Compound; Symmetry; Method; Result
Ca4Pd3Au; P4/mmm; r²SCAN; "quadrupole coupling size (Au) 3.07 MHz; highest NQR line (Au) 1.53 MHz"
Mn2As3; C2/m; r2SCAN+SOC; "magnetic anisotropy field 0.31 T; magnetic hardness parameter 0.45; bound on the energy product 118 kJ/m³"
Fe5O8; C2/m; r²SCAN; Curie Weiss temperature -1210 K
Ti6FeNi; I4/mmm; r2SCAN+SOC; "magnetic anisotropy constant -0.016 MJ/m³; magnetic anisotropy energy -0.012 meV per magnetic atom"